First-principles data

Task: estimate the r2SCAN+U+rVV10 result for Cu3ScO6 (Cmmm).
Answer: calculated E$_{gap}$ 0.67 eV

Task: estimate the r2SCAN result for Ta$_{2}$Ti$_{5}$Si$_{2}$N$_{10}$ (P$\bar{3}$m1) (NSP calculation).
Answer: calculated E$_{gap}$ 0.00 eV

Task: estimate the HSE06 result for Cu$_{3}$YS$_{3}$ (R$\bar{3}$).
Answer: calculated E$_{gap}$ 2.21 eV
When Cu3YS3 (trigonal, P-3) is measured, the band gap is 1.78 eV (conductivity).

Task: estimate the evGW0 result for Be2GeSiAs4 (I-4).
Answer: calculated E$_{gap}$ 1.61 eV

Q: What does HSE06 give for V$_{8}$Hf$_{3}$CuO$_{24}$ (P$\bar{1}$)?
A: The calculated E$_{gap}$ is 2.12 eV.

Q: What does GW (G0W0@r2SCAN) give for Mg$_{13}$TeS$_{12}$ (C2/m) (start: r²SCAN)?
A: The calculated E$_{gap}$ is 2.84 eV.

Q: What does G0W0 with spin-orbit coupling give for GaSi3O3N3 (P-6m2)?
A: The calculated E$_{gap}$ is 2.90 eV.

Q: What does r2SCAN+rVV10 give for Mg3NF3 (Pm-3m)?
A: The calculated E$_{gap}$ is 4.46 eV.

Task: estimate the HSE06 result for Cs12Mg11OsCl36 (P-31m).
Answer: calculated E$_{gap}$ 3.82 eV

Task: estimate the HSE06 result for wurtzite BeO (P6$_{3}$mc).
Answer: calculated E$_{gap}$ 9.58 eV
In experiments on it, the band gap is 10.6 eV.

Task: estimate the r2SCAN+rVV10 result for OsRu$_{2}$MgSi$_{4}$ (P$\bar{1}$).
Answer: calculated E$_{gap}$ 0.23 eV

Task: estimate the HSE06 result for AlGaBeSiN$_{4}$ (Pc).
Answer: calculated E$_{gap}$ 5.68 eV

Q: What does DD-RSH-CAM with spin-orbit coupling give for Ag$_{2}$IF (Cmce)?
A: The calculated E$_{gap}$ is 2.36 eV.

Task: estimate the r2SCAN+rVV10 result for Sc$_{3}$KTe$_{4}$ (P$\bar{3}$m1).
Answer: calculated E$_{gap}$ 0.00 eV

Task: estimate the DD-r2SCANH with spin-orbit coupling result for TlGa$_{2}$B$_{3}$O$_{9}$ (P$\bar{6}$2c).
Answer: calculated E$_{gap}$ 4.93 eV

Task: estimate the HSE06 result for Mo$_{4}$Zr$_{3}$Hf$_{3}$N$_{6}$S$_{8}$Br$_{4}$F$_{2}$ (P1).
Answer: calculated E$_{gap}$ 2.17 eV

Task: estimate the HSE06 result for Y$_{2}$Ba$_{3}$O$_{5}$Cl$_{2}$ (I4/mmm).
Answer: calculated E$_{gap}$ 5.18 eV

Q: What does HSE06 give for Ga$_{4}$ZnAs$_{4}$S (R3m)?
A: The calculated E$_{gap}$ is 1.35 eV.

Task: estimate the G0W0 with spin-orbit coupling result for WAgS$_{2}$I (P2/c).
Answer: calculated E$_{gap}$ 1.73 eV

Q: What does r2SCAN+rVV10 give for Nb$_{3}$Se$_{8}$Br$_{4}$ (Ccce)?
A: The calculated E$_{gap}$ is 0.38 eV.

Task: estimate the r2SCANh result for stannite SnZnCu$_{2}$S$_{4}$.
Answer: calculated E$_{gap}$ 1.06 eV

Q: What does HSE06 give for ZnCa$_{3}$O$_{4}$ (P6$_{3}$mc)?
A: The calculated E$_{gap}$ is 3.47 eV.

Q: What does HSE06 give for Ta$_{3}$RuY$_{12}$O$_{28}$ (P2)?
A: The calculated E$_{gap}$ is 2.79 eV.

Q: What does HSE06 give for Y$_{4}$N$_{2}$Te$_{3}$ (C2/m)?
A: The calculated E$_{gap}$ is 1.58 eV.

Task: estimate the DD-r2SCANH with spin-orbit coupling result for TaCu$_{2}$AgTe$_{2}$S$_{2}$ (P222).
Answer: calculated E$_{gap}$ 2.18 eV

Q: What does DD-RSH-CAM with spin-orbit coupling give for NbCsOF$_{4}$ (C2)?
A: The calculated E$_{gap}$ is 9.21 eV.

Task: estimate the r2SCAN+rVV10 result for SrTe$_{2}$ (I4/mcm).
Answer: calculated E$_{gap}$ 0.53 eV

Task: estimate the r2SCAN result for GdCu₈Cd₃GaGe₃Te₄Se₁₂ (Pm).
Answer: calculated E$_{gap}$ 0.38 eV

Q: What does HSE06 give for Ga$_{7}$InMg$_{4}$Te$_{16}$ (P1)?
A: The calculated E$_{gap}$ is 1.31 eV.

Q: What does r2SCAN+rVV10 give for PtBr$_{2}$F$_{2}$ (P2$_{1}$/c)?
A: The calculated E$_{gap}$ is 1.27 eV.

Q: What does HSE06 give for AuTaS3 (Cmcm)?
A: The calculated E$_{gap}$ is 0.29 eV.

Task: estimate the r2SCAN result for NbSbO$_{4}$ (C2/c).
Answer: calculated E$_{gap}$ 2.47 eV
Measurements on NbSbO4 (Pna21) find a band gap of 3.12 eV (powder).